First-principles data

compound, case, method, remark, "electron affinity (from the bulk band edge, mean of both faces) [eV]"
"slab model of the antipolar orthorhombic Pbca HfO₂ (001) surface (free-standing, 6 cation layers)", "indexed on a 10.0 × 5.2 × 5.0 Å cell, at -3% biaxial strain, bare", r2SCAN+rVV10, not checked against measurements; the k-mesh can miss a band edge, 2.47